Simulation summary

Q: What does PBEsol give for As substituting for Te (site 3 of 6) in a sheet of BiSb3Te6 (1 in 18)?
A: The work function is 4.51 eV.

When NiSi (Pnma) is measured, the work function is 4.82 eV.
Task: estimate the PBE result for the (100) surface of MnP-type NiSi (Pnma) (5.2 Å film).
Answer: work function 4.90 eV

Experimentally, CuO (C2/c) has a work function of 5.34 eV (photoemission).
Task: estimate the PBE+D3(BJ) result for the (101) tetragonal CuO surface (P4₂/mmc) (10.1 Å thick film).
Answer: work function 5.37 eV

Q: What does PBE give for the (100) surface of Mg4PdZn (C2/m) (10.1 Å film)?
A: The work function is 3.38 eV.